Simulation summary

When the H–vacancy complex (H$_{\mathrm{i}}$–v$_{\mathrm{O}}$) in sinoite (Si$_2$N$_2$O) (q = -2, S = 1/2, approximately C1 symmetry) is calculated with HSE06, the net spin on all the H atoms is 0.04 electrons, the net spin on all the N atoms is 0.25 electrons, the net spin on all the O atoms is 0.07 electrons and the net spin on all the Si atoms is 0.64 electrons.
We ran DD-PBE0 on HSE06 geometries on N on O's site next to interstitial H in monoclinic ZrO2 in P21/c (charge +1, spin 1/2, on the O site with 3 Zr at a mean 2.09 Å, about C1 symmetry) (remark: this charge is never the stable one) and found that its net spin on all the H atoms is 0.04 electrons, its net spin on all the N atoms is 0.73 electrons, its net spin on all the O atoms is 0.22 electrons and its net spin on all the Zr atoms is 0.00 electrons.
We ran PBEsol on HSE06 geometries on the H–Sn complex (H$_{\mathrm{i}}$–Sn$_{\mathrm{Si}}$) in Si (spin-1/2 defect with charge 0 in a roughly C_3v configuration) (remark: this charge is never the stable one; sensitive to the k-mesh) and found that its net spin on all the H atoms is 0.04 electrons, its net spin on all the Si atoms is 0.80 electrons and its net spin on all the Sn atoms is 0.17 electrons.
We ran r2SCAN on HSE06 geometries on the H interstitial (H$_{\mathrm{i}}$) in monoclinic HfO$_2$ in P2$_1$/c, monoclinic (q = 0, S = 1/2, approximately C1 symmetry) (remark: this charge is never the stable one) and found that its net spin on all the H atoms is 0.59 electrons, its net spin on all the Hf atoms is 0.06 electrons and its net spin on all the O atoms is 0.35 electrons.
When the H interstitial (H$_{\mathrm{i}}$) in MgO (net charge 0, spin state S = 1/2, defect symmetry ~Td) is calculated with HSE06 (remark: this charge is never the stable one), the net spin on all the H atoms is 0.51 electrons, the net spin on all the Mg atoms is 0.02 electrons and the net spin on all the O atoms is 0.47 electrons.
We ran DD-PBE0 on HSE06 geometries on the H–N complex (H$_{\mathrm{i}}$–N$_{\mathrm{O}}$) in anatase (TiO$_2$) (+1 charge state, S = 1/2, symmetry close to Cs) (remark: this charge is never the stable one) and found that its net spin on all the H atoms is 0.05 electrons, its net spin on all the N atoms is 0.75 electrons, its net spin on all the O atoms is 0.23 electrons and its net spin on all the Ti atoms is -0.03 electrons.
We ran r2SCAN on HSE06 geometries on N on O's site next to interstitial H in alpha-quartz SiO2 in P3221 (charge -1, spin 1/2, about C1 symmetry) (remark: this charge is never the stable one) and found that its net spin on all the H atoms is 0.27 electrons, its net spin on all the N atoms is 0.08 electrons, its net spin on all the O atoms is 0.34 electrons and its net spin on all the Si atoms is 0.31 electrons.
When the H interstitial (H$_{\mathrm{i}}$) in ordered Hf$_{0.5}$Zr$_{0.5}$O$_2$ in Pc, monoclinic (polar orthorhombic, layer-by-layer Hf/Zr ordering on (001), defect charge 0, total spin 1/2, defect point group ≈ C1) is calculated with r2SCAN on HSE06 geometries (remark: this charge is never the stable one), the net spin on all the H atoms is 0.20 electrons, the net spin on all the Hf atoms is 0.09 electrons, the net spin on all the O atoms is 0.27 electrons and the net spin on all the Zr atoms is 0.43 electrons.